When the (001) facet of SnGe2 [Imma] (H-capped slab of thickness 6.0 Å) is calculated with HSE06, the CBM depth below vacuum is 3.40 eV.
When the (001) facet of CdLiBO3 [P-1] (film thickness 16.5 Å) is calculated with BEEF-vdW, the CBM depth below vacuum is 3.44 eV.